Q: What does r2SCAN meta-GGA give for Zn_Ni substitution at the Σ3 (111)[1-10] STGB in CsCl-type NiAl (1.76 solute atoms per nm²)?
A: The nearest-neighbour Zn–Ni spacing (minimum) is 2.30 Å, the nearest-neighbour Zn–Al spacing (minimum) is 2.50 Å, the Q_Bader of solute Zn is -1.04 e and the normal expansion relative to the clean grain boundary is 0.05 Å.